DFT results

According to PET-OMAD-S (machine-learned potential), Pd2GeSi (Pmn21) has a Hill shear modulus of 53.93 GPa and a Hill-averaged Young's modulus of 144.2 GPa. According to MACE-MPA-0 (machine-learned potential), Si8GeC5Sn2 (#8) has a Hill shear modulus of 35.54 GPa, a Hill-averaged Young's modulus of 93.87 GPa, a highest Γ-point phonon frequency of the simulation cell of 741.4 cm^-1 and a mixing energy relative to Si4Ge3Sn and Si4C3Sn in the P3m1 structure of 74.36 meV atom⁻¹. At the PET-MAD-S 1.6 (machine-learned potential) level, MoAsP (#8) shows a Hill shear modulus of 93.44 GPa, a Hill-averaged Young's modulus of 228.1 GPa, a highest Γ-point phonon frequency of the simulation cell of 358.2 cm^-1, a mixing energy relative to MoP2 and MoAs2 in the C2/m structure of 24.77 meV atom⁻¹, a Hill-averaged Poisson ratio of 0.220 and a longitudinal wave speed cL in a polycrystal of 6.105 km/s. According to GFN1-xTB (tight binding), ordered Al0.75In0.25P (#215) has a Hill shear modulus of 29.81 GPa, a Hill-averaged Young's modulus of 78.24 GPa, a mixing energy relative to InP and AlP in the F-43m structure of -133.0 meV atom⁻¹, a Hill-averaged Poisson ratio of 0.312, a Vickers hardness HV from an empirical formula of 4.502 GPa and a longitudinal wave speed cL in a polycrystal of 6.103 km/s. According to PET-OMAD-S (machine-learned potential), Mg2Cd2SeS3 (#8) has a Hill shear modulus of 15.29 GPa, a Hill-averaged Young's modulus of 41.98 GPa, a highest Γ-point phonon frequency of the simulation cell of 331.0 cm^-1, a mixing energy relative to MgCdS2 and MgCdSe2 in the P3m1 structure of 10.56 meV atom⁻¹, a Hill-averaged Poisson ratio of 0.373 and a longitudinal wave speed cL in a polycrystal of 4.455 km/s. At the PET-OMAD-S+D3(BJ) (machine-learned potential) level, CsK3SeS5 (#8) shows a Hill shear modulus of 12.80 GPa, a Hill-averaged Young's modulus of 32.45 GPa, a highest Γ-point phonon frequency of the simulation cell of 443.5 cm^-1, a mixing energy relative to CsK3Se6 and CsK3S6 in the Cm structure of -3.819 meV atom⁻¹, a Hill-averaged Poisson ratio of 0.268 and a longitudinal wave speed cL in a polycrystal of 3.592 km/s. At the GGA-PBE level, InGaAl2P3As (#25) shows a Hill shear modulus of 41.24 GPa, a Hill-averaged Young's modulus of 103.7 GPa and a mixing energy relative to Ga2Al2P3As and In2Al2P3As in the Pmm2 structure of -0.313 meV atom⁻¹. According to PET-OMAD-S (machine-learned potential), TiMoC (#156) (remark: doubtful: the cell is unstable against strain in DFT) has a Hill shear modulus of 71.65 GPa, a Hill-averaged Young's modulus of 193.2 GPa, an elastic tensor component C11 of 394.6 GPa, an elastic tensor component C12 of 122.8 GPa, an elastic tensor component C13 of 123.8 GPa and an elastic tensor component C33 of 379.0 GPa. According to PET-OMAD-S (machine-learned potential), ordered NbAs0.5P0.5 (#44) has a Hill shear modulus of 84.78 GPa and a Hill-averaged Young's modulus of 217.4 GPa. According to PET-OMat-S (machine-learned potential), NiCu4 (#12) has a Hill shear modulus of 58.95 GPa, a Hill-averaged Young's modulus of 157.1 GPa, a Hill-averaged Poisson ratio of 0.332, a longitudinal wave speed cL in a polycrystal of 5.104 km/s, a polycrystalline shear wave velocity of 2.558 km/s and a ΘD (elastic) of 378.1 K. According to GGA-PBEsol, Na2BrCl (P4/mmm) has a Hill shear modulus of 13.64 GPa, a Hill-averaged Young's modulus of 34.40 GPa, a mixing energy relative to NaCl and NaBr in the Fm-3m structure of 11.82 meV atom⁻¹, a Hill-averaged Poisson ratio of 0.261, a longitudinal wave speed cL in a polycrystal of 3.883 km/s and a polycrystalline shear wave velocity of 2.209 km/s. At the SevenNet-l3i5 (machine-learned potential) level, AuAg9In2 (P4/mmm) shows a Hill shear modulus of 11.57 GPa, a Hill-averaged Young's modulus of 33.19 GPa, an elastic tensor component C11 of 99.27 GPa, an elastic tensor component C12 of 76.03 GPa, an elastic tensor component C13 of 77.89 GPa and an elastic tensor component C33 of 99.68 GPa.